First-principles data

According to r2SCAN, Gd3O4Cl (space group Cmcm) has a mean atomic volume of 17.8 Å3/atom.

At the r2SCAN+rVV10 level, TlAg2GaSe4 (space group I-4, no. 82) shows a mean atomic volume of 26.6 Å3/atom.

According to r2SCAN, Co2Ni5Pd5 (space group C2/m) has a mean atomic volume of 12.6 Å3/atom.

According to r2SCAN+rVV10, Hg2InBi5 (space group Cm) has a mean atomic volume of 30.1 Å3/atom.

At the r2SCAN level, Sc3Al2 (space group P42/mnm, no. 136) shows a mean atomic volume of 21.2 Å3/atom.

At the r2SCAN level, ordered MgIn3.75Ga0.25 (space group P4/mmm, no. 123) shows a mean atomic volume of 24.3 Å3/atom.

According to r2SCAN, SrCo5As3 (space group Cmcm, no. 63) has a mean atomic volume of 15.1 Å3/atom.

At the r2SCAN level, CsAl(SO4)2 (space group P-3m1, no. 164) shows a mean atomic volume of 15.5 Å3/atom.

According to r2SCAN, Au2AgGe (space group Fm-3m, no. 225) has a mean atomic volume of 17.8 Å3/atom.

According to r2SCAN+U+rVV10, CsRbNiI4 (space group P21/m, no. 11) has a mean atomic volume of 42.5 Å3/atom.

According to r2SCAN+rVV10, BaAm2S4 (space group Pnma, no. 62) has a mean atomic volume of 26.3 Å3/atom.

According to r2SCAN+rVV10, C18H20CdN6O8 (space group P-1) has a mean atomic volume of 8.8 Å3/atom.

According to r2SCAN+rVV10, C22H20N2O18U2 (space group P-1, no. 2) has a mean atomic volume of 9.9 Å3/atom.

According to r2SCAN, Pd3Pt3Ag2 (space group C2/m) has a mean atomic volume of 15.6 Å3/atom.

At the r2SCAN level, V2WO8 (space group Cm, no. 8) shows a mean atomic volume of 13.0 Å3/atom.

According to r2SCAN, BaMg2AuGa (space group I4mm) has a mean atomic volume of 25.5 Å3/atom.